trigonal silver bismuth gallium oxide Ag₂BiGaO₄ (space group No. 164) by mBJ → conduction-band effective mass 0.45 m0
PbFCl-type SrFBr, uniaxial strain ε = -2% along [110] by GGA-PBEsol → conduction-band effective mass 0.33 m0
GaAlN2 (space group P3m1), -2.4% biaxial strain in the (0001) plane by LAK → conduction-band effective mass 0.28 m0
molybdenum oxide MoO₃, ultrathin sheet, biaxial strain ε_∥ = +0.75% by GLLB-SC (remark: doubtful: the result may have an error that comes from the set-up or the analysis) → conduction-band effective mass 0.75 m0
monoclinic Zn₂SeTe (space group No. 3) by GGA-PBEsol → conduction-band effective mass 0.06 m0
SbF5 (space group P63/mmc) by rev-vdW-DF2 → conduction-band effective mass 0.79 m0
GaAlO3 (space group Cm), +1% biaxial strain in the (100) plane by BLYP+D3(BJ) → conduction-band effective mass 0.32 m0
orthorhombic strontium hafnium titanium oxide Sr₂HfTiO₆ (space group No. 25) by GGA-PBEsol → conduction-band effective mass 1.50 m0